1. reaction SiClF2(a) → SiF2(a) + Cl(a) on δ-Ni2Si(100), Ni termination, b < a < c axis convention: RPBE//rev-vdW-DF2 (remark: not checked against measurements) surface reaction energy ΔE, each adsorbate in its own cell 0.20 eV
2. nitrogen incorporated in place of oxygen in a low-density amorphous InGaZnO4 network (mass density 5.53 g/cm³), at an O site originally bonded to Ga at 1.90 Å, Zn at 2.02 Å, In at 2.11 Å, Zn at 2.12 Å: HSE06 (remark: a learned potential made the glass; not checked against measurements, and a related check on crystals missed; one site in one model) incorporation energy of ½N2 into the O vacancy (initial charge 0, final charge -1, Fermi energy at the CBM, negative if exothermic) 0.31 eV, incorporation energy of ½N2 into the O vacancy (initial charge +2, final charge -1, Fermi energy at the CBM, negative if exothermic) 0.42 eV
3. bare Mo(110), reaction Mo-[C5H13O2Si]* + MoO2Cl2 → Mo-MoOCl2(O[C5H13O2Si])* at a full inhibitor layer of trimethoxy(propyl)silane (bound by Si(nPr)(OMe)3 → SiC5H13O2* + CH2O* + ½ H2; 2.0 per nm²), 1.54 nm² cell, gas at 10 Pa: transition-state theory on optB88-vdW//r2SCAN+rVV10 (remark: not checked against measurements; from a constrained structure, not a true saddle; the adsorbed precursor is ionized, so this holds only at about one per cell; the top may be a constrained point on the way into the layer; with estimated vibrations) log10 of the rate constant from the adsorbed state in s⁻¹ at 400 °C 8.5
4. [HfF(OH)5]²⁻ dissolved in water, octahedral, singlet: ωB97M-V/SMD//B3LYP-D4 with no outer waters highest occupied orbital eigenvalue εH -9.788 eV, ε_LUMO (orbital may be diffuse) 0.904 eV, ΔE_solv (continuum model) -919.3 kJ mol⁻¹, electric dipole moment with respect to the center of mass 5.03 D
5. AlN in the flat-layer P6_3/mmc-type hexagonal structure (planarity imposed), 8.33% of cation sites occupied by La, clamped to the wurtzite phase's (0001) plane at -3% biaxial strain, one quasi-random Al44La4N48 cell: HSE06 on r2SCAN+rVV10 geometries (remark: not checked against measurements) ΔE relative to the wurtzite film 573.4 meV per formula unit
6. rearranged NH2- and NH-terminated amorphous Si3N4 surface at an adsorbed HF coverage of 1.7 nm⁻², 1.16 nm² cell: r2SCAN+rVV10 (remark: a rebuilt layer, which a real surface needn't reach; one patch of a glass that a learned potential made) N_broken (back bonds, per cell) 3
7. aqueous conversion of [Cu(NH3)3(H2O)2]²⁺ (square pyramidal, doublet) to [Cu(NH3)3(H2O)3]²⁺ (octahedral, doublet), balanced by liquid water: ωB97M-V/SMD//B3LYP-D4 with 12 explicit outer waters and a learned potential's vibrations (remark: not checked against measurements; unsure by about 10 kJ/mol) standard free energy change ΔG° at 25 °C 0.0 kJ mol⁻¹
8. first transition state in the aqueous cleavage of the Si-O bond of Si(OH)3-OTi(OH)3 (a cluster model of a silicate of Ti) by acid hydrolysis with H3O⁺, 3 further explicit waters, etchant at 1 mol/L, associative path; at this point: Si-O forms: ωB97M-V/SMD//B3LYP-D4 Wiberg bond index of the Si–O bond to the leaving group 0.71, IAO atomic charge at the Si centre 1.90 e, IAO charge on the leaving O -0.85 e, WBI(Si–O, forming) 0.22
9. Cu (Fm-3m), Ta_Cu at the 60° 1/2⟨110⟩ dislocation, Burgers vector 1/2⟨110⟩, line along ⟨110⟩, glide plane (111), one defect per 7.6 Å of line: PBEsol Ta nearest-neighbour distance at the dislocation core 2.53 Å, Löwdin Q(Ta), core site -0.56 e, distance from the dislocation core center to the most stable site 3.5 Å, excess Voronoi volume of the lowest-energy site, evaluated in the undecorated dislocation core 5.9 %
10. GaN in the flat-layer P6_3/mmc-type hexagonal structure (planarity imposed), 25% of cation sites occupied by Lu, stress-free, one quasi-random Ga36Lu12N48 cell: HSE06 on r2SCAN+rVV10 geometries (remark: not checked against measurements) valence band top measured from that of the wurtzite phase, using anion alignment 0.83 eV, lowest unoccupied level relative to that of the wurtzite phase, aligned at the anions -0.09 eV
11. α-cristobalite SiO2(101) with a single-silanol surface concentration of 4.9 × 10¹⁴ cm⁻², reaction O-InMe2* + NH2 → O-InMe(CH2)* + NH3 (hydrogen abstraction by a radical; following O-H* + InMe3 → O-InMe2* + CH4; the grafted In is bonded to one O and one OH of the surface), 1.63 nm² cell: r2SCAN+rVV10 highest occupied level of the slab relative to the vacuum level before the reaction -6.59 eV, E_LUMO of the slab vs. vacuum (before the step) -1.41 eV, change in outward dipole moment per cell from the initial surface to the transition state -0.11 e Å
12. AlHf (Cmcm), complex of one Al atom on an Hf site and one Hf vacancy: PBEsol + transition-state theory with r2SCAN vibrations (remark: the same calculation in r2SCAN missed its lab check on diffusion in compounds; its lowest form is Al vacancy plus 2 × Al on Hf's site; a lower path may exist) log10 Dd ∥ a (defect diffusivity in cm²/s, T = 300 °C) -18.9
13. the gas-phase reaction V(NEtMe)4 + H2O → V(NEtMe)3(OH) + HNEtMe: transition-state theory on ωB97M(2)//PBE0-D3(BJ) (remark: not checked against measurements; the barrier from the reactants' complex may be much higher) log10 of the pseudo-first-order rate constant in s⁻¹ at 100 Pa of co-reactant and 200 °C -0.4, log10 of the pseudo-first-order rate constant in s⁻¹ at 100 Pa of co-reactant and 300 °C -0.1, log10 of the pseudo-first-order rate constant in s⁻¹ at 100 Pa of co-reactant and 400 °C 0.1
14. reaction HiPr-amd* → iPr-amd* + H* on Si-terminated CoSi2(111), HiPr-amd: N,N'-diisopropylacetamidine, iPr-amd: N,N'-diisopropylacetamidinate: RPBE//rev-vdW-DF2 (remark: not checked against measurements) surface reaction energy ΔE, each adsorbate in its own cell 0.31 eV
15. Si27C18O45H54 model of organosilicate glass (SiCOH) with a methyl-to-silicon ratio of 2:3, one H2O molecule, at one cell's bottleneck, centred 2.19 Å from the nearest atom of the undisturbed glass, closest contact H to H 2.23 Å: r2SCAN+rVV10 (remark: the glass is a bond-switching model; a lower path may be missing; the top is approximate, as no saddle converged) length of the jump through the saddle point 2.4 Å, greatest start-to-end displacement of an atom of the glass matrix in the activated hop 1.2 Å, single-jump Ea from the less stable side (coarser settings) 0.04 eV, hopping barrier for that one jump from its deeper minimum, using coarser settings 0.06 eV
16. cleavage of the Y–O bond of Y(OH)2(H2O)–OSi(OH)3, a molecular model of yttrium silicate, by H2O2 in aqueous solution with retention of the O–O linkage, 3 further explicit waters, etchant at 1 mol/L, a path on which the metal first binds the new group: ωB97M-V/SMD//B3LYP-D4 (remark: this method missed its lab check; the metal has fewer neighbors than in many solids, so may react far more easily than its film; the metal may hold too few waters; ωB97M-V's barriers on metals are below measured ones; forms with a further bridge, which can be much lower, were left out) ΔG‡ at 25 °C (maximum rise in G from the reactants or any prior on- or off-path minimum) 52.5 kJ mol⁻¹, log10 of the per-bond transition state theory rate in s⁻¹ at 25 °C in 1 M etchant 3.6
17. (01-12) InF3, ligand transfer F* + Hhfac → hfac* + HF, which hands hfac to a top In atom (originally bonded to 6 F), 1.17 nm² cell: transition-state theory on ωB97M-V//r2SCAN+rVV10 (remark: r2SCAN+rVV10 missed its lab check on barriers; the products lie above the transition state) log10 of the rate coefficient in s⁻¹ for crossing the activation barrier from the adsorbed state, 150 °C 8.5, log10 of the rate coefficient in s⁻¹ for crossing the activation barrier from the adsorbed state, 250 °C 9.4, log10 of the rate coefficient in s⁻¹ for crossing the activation barrier from the adsorbed state, 350 °C 10.0
18. AlMgSi (Pnma): PBEsol + Boltzmann transport (remark: the same calculation in r2SCAN missed its lab check) a-axis electron mean free path at 295 K, ρλ/ρph 11.0 nm, EMFP at 295 K, ∥ b (ρλ product / phonon-limited resistivity) 12.9 nm, EMFP at 295 K, ∥ c (ρλ product / phonon-limited resistivity) 12.4 nm, current-weighted electron mean free path along the a axis at 295 K 12.0 nm, λe along b (current-weighted, T = 295 K) 13.7 nm, c-axis electron mean free path at 295 K (current-weighted average) 13.6 nm
19. amorphous Si2N2O (1.7 NH2/nm², 3.4 OH/nm², 3.4 NH/nm²), reaction N-H* + GeCl4 → N-GeCl3* + HCl, 1.18 nm² cell: rev-vdW-DF2//r2SCAN+rVV10 (remark: r2SCAN+rVV10 missed its lab check on barriers; its edge-sharing tetrahedra may be unusually reactive; one patch of a glass that a learned potential made; the slab has a lower form) apparent activation energy relative to the separated reactants 0.06 eV
20. freestanding HfO2 membrane with (001) faces and 6 cation layers, derived from the polar oIII polymorph (Pca2_1), polar axis c, with 2 H2O taken up on each face and 1 × (H⁺ taken off on the positive face and H⁺ added on the negative face) per 26 Å² cell: r2SCAN+rVV10 (remark: the same calculation in HSE06 missed its lab check; sensitive to the arrangement of H; the k-mesh can miss a band edge) ionization energy from the bulk VBM at the positive polar surface 6.09 eV, IP (bulk VBM, P⁻ surface) 5.33 eV
21. silicon substituted for carbon near the interface of SiO2 with the (1-100) face of 4H-SiC, 0.2 Å into the amorphous SiO2 from interface 1, at a site bonded to 1 O + 3 Si: HSE06 (remark: one site in one model) total spin magnetic moment (q = -1) 1 μB, nearest-neighbour distance of the Si atom (Si–O), q = -1 1.692 Å, intrinsic atomic orbital charge, Si atom, q = -1 0.19 e, largest Hirshfeld-projected spin on any one atom, an Si atom, charge state -1 0.30 μB
22. gaseous MnBr(CO)4, name: bromotetracarbonylmanganese: PBE0-D3(BJ)//ωB97X-D3(BJ) (remark: not checked against measurements; the double hybrid and the other functionals disagree) vertical ionization energy 8.79 eV
23. aqueous-phase rupture of the Zr–N linkage in ZrF3-NHZr(OH)3, a molecular model of surface-oxidised zirconium nitride, by H2O2 whose O–O bond stays unbroken, 3 further explicit waters, etchant at 1 mol/L, a path on which the metal first binds the new group: r2SCAN-D4/SMD//B3LYP-D4 (remark: this method missed its lab check; includes the metal's uptake of water; the metal may hold too few waters; forms with a further bridge, which can be much lower, were left out) free energy of the pre-reaction complex with respect to the isolated reactants at 25 °C -155.4 kJ mol⁻¹, ΔG of TS1 for Zr-O bond formation at 25 °C with respect to the separate reactants -126.0 kJ mol⁻¹, ΔG(INT1) at 25 °C relative to separated reactants (scissile bond intact, incoming non-water ligand coordinated to the metal) -146.9 kJ mol⁻¹, relative free energy of the bond-intact second intermediate bearing a new non-aqua ligand on the metal (25 °C, sum of isolated reactants set to zero) -172.2 kJ mol⁻¹, Gibbs energy of the third transition state relative to the separated reactants (Zr-O forms and Zr-N breaks, 25 °C) -126.4 kJ/mol, free energy of the product complex with respect to the isolated reactants at 25 °C -213.5 kJ mol⁻¹
24. CCHCHCHC(C)O adsorbed on the Ir (211) facet: RPBE//rev-vdW-DF2 (remark: the same calculation in rev-vdW-DF2 missed its lab check) ΔEf (vs. CH4(g), H2O(g), H2(g)) 8.30 eV
25. an isolated pair of neutral Cr and Ta atoms, lowest electronic state found, relative to the separate atoms: scalar-relativistic MP2 (remark: not checked against measurements) V(r = 0.9 Å) 200.1 eV
26. acac loss from adsorbed AlH(acac), giving AlH* + acac*, on Ru(0001), acac: acetylacetonate: rev-vdW-DF2 (remark: this method missed its lab check) forward activation barrier from the adsorbed reactant 1.30 eV
27. dissociation of adsorbed CH3C(CH)NH2 into adsorbed CH3C(C)NH2 and H on Co(0001): harmonic transition-state theory on rev-vdW-DF2 (remark: this method missed its lab check on barriers) 200 °C forward rate constant, log10(k/s⁻¹) 9.4, 300 °C forward rate constant, log10(k/s⁻¹) 10.1, 400 °C forward rate constant, log10(k/s⁻¹) 10.6, base-10 logarithm of the per-site reverse rate constant in s⁻¹ at 300 °C and unit coverages 8.6
28. polar orthorhombic HfO2 whose cation sites are 6.25% Y and 6.25% Sc, with 3.12% of the O sites vacant to compensate, stress-free, one quasi-random Hf28Y2Sc2O62 cell: r2SCAN (remark: not checked against measurements) a lattice parameter 5.248 Å, b-axis lattice parameter 5.045 Å, cell length c 5.100 Å
29. HfO2 on Ge(001), O atom (bonded to 1 Ge at 1.73 Å and 1 Hf at 2.14 Å with an angle of 135°; 1.2 Å into the amorphous HfO2 from the interface) in a stack: r2SCAN ΔSCF on HSE06 geometries (remark: atoms' shifts narrowly missed their lab check; one small model of the interface) EB − ⟨EB⟩ for O 1s (average taken inside the amorphous HfO2) -0.07 eV
30. the gas-phase insertion SiCl(CH3)3 + SiH2 → CH3SiH2SiCl(CH3)CH3: ωB97X-D3(BJ) silicon–carbon distance across the broken bond in the product 3.45 Å, Si–C Mayer bond order in the product (broken bond) 0.00, Si-Si distance (new bond in the product) 2.33 Å, Si-Si Mayer bond order (new bond in the product) 0.92, product Si-C bond length (bond formed by the reaction) 1.87 Å, Mayer's bond order for the new silicon-carbon bond in the reaction product 1.11
31. InP, boron dopant on an indium site (B_In), charge 0, Td symmetry, local vibrational mode: the highest of 2, 3-fold degenerate: r2SCAN wave number within the harmonic approximation 487 cm-1, vibrational wavenumber in the harmonic approximation using a cell with 64 sites and a single k point 491 cm-1, ω_harm (defect B: ¹¹B → ¹⁰B) 507 cm-1
32. fluorosilicate glass (SiOF) with 7% F (modelled as Si36F8O68), reaction Si-F + HCl → Si-Cl + HF of one molecule with one Si-F bond, at one 1.58 Å bond picked for a low product, with the attacked Si bonded to 1 F and 3 O, and the leaving F to 1 Si: PBE0-D3(BJ) on r2SCAN+rVV10 geometries (remark: the same calculation in r2SCAN+rVV10 missed its lab check on reaction energies; the glass is a bond-switching model) overall reaction energy from the separated molecule and glass to the reacted glass and gaseous by-product (negative if exothermic) 0.35 eV